AlIn6P7 (R3m) by PET-OMAD-S (machine-learned potential) → C44 27.59 GPa, Poisson's ratio (Voigt–Reuss–Hill average) 0.294, empirically estimated Vickers hardness 4.798 GPa, longitudinal wave speed cL in a polycrystal 4.924 km/s, speed of sound (shear waves, polycrystal) 2.661 km/s, Debye temperature ΘD from the average sound velocity 303.8 K
Mo8Ni (I4/mmm) by SevenNet-0 (machine-learned potential) → C44 26.43 GPa, Poisson's ratio (Voigt–Reuss–Hill average) 0.439, longitudinal wave speed cL in a polycrystal 5.379 km/s, speed of sound (shear waves, polycrystal) 1.778 km/s, Debye temperature ΘD from the average sound velocity 242.0 K
NiPt4Fe5 (P4/mmm) by EAM (force field) → C44 92.67 GPa, Poisson's ratio (Voigt–Reuss–Hill average) 0.375, longitudinal wave speed cL in a polycrystal 4.213 km/s, speed of sound (shear waves, polycrystal) 1.883 km/s, Debye temperature ΘD from the average sound velocity 272.8 K
Bi2Ni2YCe (P-4m2) by PET-OMat-S (machine-learned potential) → C44 34.62 GPa, Poisson's ratio (Voigt–Reuss–Hill average) 0.262, longitudinal wave speed cL in a polycrystal 3.869 km/s, speed of sound (shear waves, polycrystal) 2.199 km/s, Debye temperature ΘD from the average sound velocity 254.4 K
Zr6O2N (P-31m), lattice parameters set to Zr6C2N values by SevenNet-0 (machine-learned potential) → C44 46.18 GPa, Poisson's ratio (Voigt–Reuss–Hill average) 0.332, longitudinal wave speed cL in a polycrystal 5.708 km/s, speed of sound (shear waves, polycrystal) 2.862 km/s, Debye temperature ΘD from the average sound velocity 370.5 K
Ni2PdCo3 (P3m1) by EAM (force field) → C44 57.49 GPa, Poisson's ratio (Voigt–Reuss–Hill average) 0.337, longitudinal wave speed cL in a polycrystal 5.263 km/s, speed of sound (shear waves, polycrystal) 2.609 km/s, Debye temperature ΘD from the average sound velocity 382.6 K
Nb2AgCo3 (R-3m) by MACE-MPA-0 (machine-learned potential) → C44 49.16 GPa, Poisson's ratio (Voigt–Reuss–Hill average) 0.365, longitudinal wave speed cL in a polycrystal 5.242 km/s, speed of sound (shear waves, polycrystal) 2.417 km/s, Debye temperature ΘD from the average sound velocity 335.8 K
ScInO3 (R3m) by SevenNet-l3i5+D3(BJ) (machine-learned potential) → C44 52.82 GPa, Poisson's ratio (Voigt–Reuss–Hill average) 0.338, longitudinal wave speed cL in a polycrystal 6.507 km/s, speed of sound (shear waves, polycrystal) 3.223 km/s, Debye temperature ΘD from the average sound velocity 457.7 K
AlMgAsSe (R3m) by PET-OMat-S (machine-learned potential) → C44 19.30 GPa, Poisson's ratio (Voigt–Reuss–Hill average) 0.297, longitudinal wave speed cL in a polycrystal 5.090 km/s, speed of sound (shear waves, polycrystal) 2.735 km/s, Debye temperature ΘD from the average sound velocity 310.2 K
Zr2HgAl (P4/mmm) by SevenNet-l3i5 (machine-learned potential) → C44 49.23 GPa, Poisson's ratio (Voigt–Reuss–Hill average) 0.367, longitudinal wave speed cL in a polycrystal 4.206 km/s, speed of sound (shear waves, polycrystal) 1.927 km/s, Debye temperature ΘD from the average sound velocity 236.4 K
SnZn2Ir4Fe (P4/mmm) by DFT (PBEsol) → C44 127.2 GPa, Poisson's ratio (Voigt–Reuss–Hill average) 0.331, longitudinal wave speed cL in a polycrystal 4.798 km/s, speed of sound (shear waves, polycrystal) 2.413 km/s, Debye temperature ΘD from the average sound velocity 333.0 K
Co8Ti (I4/mmm) by MEAM (force field) → C44 106.6 GPa, Poisson's ratio (Voigt–Reuss–Hill average) 0.369, longitudinal wave speed cL in a polycrystal 5.628 km/s, speed of sound (shear waves, polycrystal) 2.561 km/s, Debye temperature ΘD from the average sound velocity 382.7 K
PtCo4Ti (F-43m) by DFT (LDA) → C44 101.7 GPa, maximum spin magnetic moment on a single atom 1.220 μB, magnetocrystalline anisotropy energy (MAE, easy axis positive) 0.000 meV per atom, E_MCA/V (easy axis positive) 0.000 MJ/m³, orbital moment m_orb of the most strongly magnetic element 0.035 μB, Poisson's ratio (Voigt–Reuss–Hill average) 0.316
HgZnSeTe (P-4m2) by PET-OMat-S (machine-learned potential) → C44 25.11 GPa, Poisson's ratio (Voigt–Reuss–Hill average) 0.316, longitudinal wave speed cL in a polycrystal 3.173 km/s, speed of sound (shear waves, polycrystal) 1.646 km/s, Debye temperature ΘD from the average sound velocity 176.6 K
Bi2TaHf3As2 (P3m1) by PET-OMAD-S (machine-learned potential) → C44 99.80 GPa, Poisson's ratio (Voigt–Reuss–Hill average) 0.306, longitudinal wave speed cL in a polycrystal 3.823 km/s, speed of sound (shear waves, polycrystal) 2.023 km/s, Debye temperature ΘD from the average sound velocity 242.2 K
ScInK2I6 (R3) by PET-OMAD-S (machine-learned potential) → C44 3.44 GPa, Poisson's ratio (Voigt–Reuss–Hill average) 0.410, longitudinal wave speed cL in a polycrystal 2.074 km/s, speed of sound (shear waves, polycrystal) 0.809 km/s, Debye temperature ΘD from the average sound velocity 78.31 K
Ga2Hf5Si3 (R-3m) by MACE-MPA-0 (machine-learned potential) → C44 85.70 GPa, Poisson's ratio (Voigt–Reuss–Hill average) 0.331, longitudinal wave speed cL in a polycrystal 4.015 km/s, speed of sound (shear waves, polycrystal) 2.017 km/s, Debye temperature ΘD from the average sound velocity 248.5 K
BiZn2I (P4/mmm) by DFT (PBEsol) → C44 20.30 GPa
SnIrTiLi (F-43m), lattice parameters set to LiHfIrSn values by DFT (r2SCAN) → C44 73.98 GPa, Poisson's ratio (Voigt–Reuss–Hill average) 0.279, longitudinal wave speed cL in a polycrystal 4.519 km/s, speed of sound (shear waves, polycrystal) 2.504 km/s, Debye temperature ΘD from the average sound velocity 325.6 K
ZnCd2S3 (P3m1) by Stillinger-Weber (force field) → C44 34.09 GPa, Poisson's ratio (Voigt–Reuss–Hill average) 0.272, longitudinal wave speed cL in a polycrystal 5.215 km/s, speed of sound (shear waves, polycrystal) 2.919 km/s, Debye temperature ΘD from the average sound velocity 340.3 K
Al2Fe6N (P4/mmm) by PET-OMat-S (machine-learned potential) → C44 99.39 GPa, Poisson's ratio (Voigt–Reuss–Hill average) 0.259, longitudinal wave speed cL in a polycrystal 6.092 km/s, speed of sound (shear waves, polycrystal) 3.473 km/s, Debye temperature ΘD from the average sound velocity 515.6 K
fluorite-type LaH2 by hybrid DFT (HSE06) → C44 53.73 GPa, Poisson's ratio (Voigt–Reuss–Hill average) 0.260, longitudinal wave speed cL in a polycrystal 4.733 km/s, speed of sound (shear waves, polycrystal) 2.697 km/s, Debye temperature ΘD from the average sound velocity 361.5 K; vs lab value: Debye temperature = 243 K
Zn3Cd3S2Te4 (P3m1) by DFT (PBEsol) → C44 14.54 GPa, Poisson's ratio (Voigt–Reuss–Hill average) 0.345, longitudinal wave speed cL in a polycrystal 3.633 km/s, speed of sound (shear waves, polycrystal) 1.768 km/s, Debye temperature ΘD from the average sound velocity 195.0 K
AgGdOTe (P4/nmm) by DFT (PBEsol) → C44 33.44 GPa, maximum spin magnetic moment on a single atom 6.842 μB, Poisson's ratio (Voigt–Reuss–Hill average) 0.288, longitudinal wave speed cL in a polycrystal 3.874 km/s, speed of sound (shear waves, polycrystal) 2.113 km/s, Debye temperature ΘD from the average sound velocity 258.7 K
ZrTiGe2Se2 (P4mm) by DFT (PBEsol) → C44 77.95 GPa, Poisson's ratio (Voigt–Reuss–Hill average) 0.227, longitudinal wave speed cL in a polycrystal 5.681 km/s, speed of sound (shear waves, polycrystal) 3.374 km/s, Debye temperature ΘD from the average sound velocity 427.4 K
Co2NiTa (P4/mmm) by EAM (force field) → C44 114.8 GPa, Poisson's ratio (Voigt–Reuss–Hill average) 0.333, longitudinal wave speed cL in a polycrystal 5.214 km/s, speed of sound (shear waves, polycrystal) 2.612 km/s, Debye temperature ΘD from the average sound velocity 379.1 K
Ni5AuPt4 (P4/mmm) by DFT (LDA) (remark: doubtful) → C44 128.7 GPa, magnetocrystalline anisotropy energy (MAE, easy axis positive) 0.356 meV per atom, E_MCA/V (easy axis positive) 4.513 MJ/m³, orbital moment m_orb of the most strongly magnetic element 0.002 μB, Poisson's ratio (Voigt–Reuss–Hill average) 0.334, longitudinal wave speed cL in a polycrystal 4.730 km/s
Fe2PbCl6 (P-31m) by MACE-MPA-0 (machine-learned potential) → C44 14.79 GPa, Poisson's ratio (Voigt–Reuss–Hill average) 0.333, longitudinal wave speed cL in a polycrystal 3.742 km/s, speed of sound (shear waves, polycrystal) 1.874 km/s, Debye temperature ΘD from the average sound velocity 213.3 K
InAl5As3Bi3 (P3m1) by MACE-MPA-0 (machine-learned potential) → C44 17.44 GPa, Poisson's ratio (Voigt–Reuss–Hill average) 0.330, longitudinal wave speed cL in a polycrystal 3.793 km/s, speed of sound (shear waves, polycrystal) 1.910 km/s, Debye temperature ΘD from the average sound velocity 207.1 K
HgFe4Ta (F-43m) by DFT (PBEsol) → C44 109.6 GPa, maximum spin magnetic moment on a single atom 1.730 μB, Poisson's ratio (Voigt–Reuss–Hill average) 0.294, longitudinal wave speed cL in a polycrystal 5.141 km/s, speed of sound (shear waves, polycrystal) 2.774 km/s, Debye temperature ΘD from the average sound velocity 393.5 K
Ni3Pd2PtCr4 (P4mm) by MACE-MPA-0 (machine-learned potential) (remark: not the ground state) → C44 119.2 GPa, Poisson's ratio (Voigt–Reuss–Hill average) 0.274, longitudinal wave speed cL in a polycrystal 5.199 km/s, speed of sound (shear waves, polycrystal) 2.899 km/s, Debye temperature ΘD from the average sound velocity 408.1 K
IrTa4 (I4/m) by SevenNet-0 (machine-learned potential) → C44 35.44 GPa, Poisson's ratio (Voigt–Reuss–Hill average) 0.444, longitudinal wave speed cL in a polycrystal 3.785 km/s, speed of sound (shear waves, polycrystal) 1.200 km/s, Debye temperature ΘD from the average sound velocity 156.7 K